Computed values

Q: What does PBEsol give for Ga_i^0 in ordered In0.75Ga0.25N in Cm (supercell size: 32 atoms)?
A: The theoretical gap between filled and empty levels is 0.000 eV.

Task: estimate the PBE0-1/3 result for Nb_W in double perovskite Ca2MnWO6 (1 in every 4 substituted) (remark: not the ground state).
Answer: theoretical gap between filled and empty levels 3.479 eV, net spin moment of the cell 19 μB and largest spin moment on one atom 4.414 μB

Task: estimate the r²SCAN result for V_P^0 (next to 4 B) in Al2 B4 N3 P3 in C222 (supercell size: 48 atoms).
Answer: theoretical gap between filled and empty levels 0.000 eV

Task: estimate the N12 result for V_Na^0 (site 3 of 4) in Co1 Na4 O4 in P-1 (supercell size: 36 atoms) (remark: not the ground state; doubtful: the moment doesn't fit the electron count, so bands are partly filled on this k-mesh).
Answer: theoretical gap between filled and empty levels 0.000 eV